Computed values

NiZrGeAs (P4/nmm), at p = 4 GPa; DFT-r2SCAN; net moment: 0.1 μB/atom